At the DFT-HSE06 level, zirconium vanadium boride (ZrV$_2$B$_2$) [I4/mmm] (remark: doubtful: it includes the strain energy of another functional's geometry) shows a formation energy of -0.7 eV atom⁻¹.
At the DFT-r2SCAN level, a neutral Ga-on-Ni antisite in AgNi2GaF8 [Cmmm] (24-atom cell) shows an avg. 1NN radial relaxation around the defect (+ outward, − inward) of -0.136 Å and a maximum change in position of a host atom of 0.302 Å.
At the DFT-HSE06 level, a neutral barium vacancy defect (v$_\text{Ba}$) in sodium barium nitride (Na$_{16}$Ba$_6$N) [Im$\bar{3}$m] (46 atoms per supercell, pure elements as reference) (remark: doubtful: it includes the strain energy of another functional's geometry) shows a formation enthalpy of 0.5 eV.
At the DFT-HSE06 level, bismuth incorporated on the titanium sublattice (Bi$_\text{Ti}$) (6-fold site) in lithium scandium titanium oxide (LiScTi$_2$O$_6$) [R3] (1-in-8 replacement) shows a calculated maximum bandgap in the neighbourhood of the Fermi energy of 1.853 eV, a calculated HOMO-LUMO energy gap ΔE$_{HL}$ of 0.928 eV, a net magnetic moment of the simulation cell (spin only) of 1 Bohr magnetons and a maximum spin magnetic moment on a single atom of 0.167 Bohr magnetons.